Computed values

At the HISS level, a dangling bond of O3≡Si• type near the SiO2/Si0.5Ge0.5(001) interface (Si0.5Ge0.5 strained to Si) (3.6 Å into the amorphous SiO2 from interface 2, total charge 0, reaction: Si-H + HCl → Si-Cl + H2) (remark: one path at one site in one model; the products have a lower arrangement; not checked against measurements) shows a ΔE of the final state (reference: passivated site alone at q = 0 and free HCl) of -0.33 eV.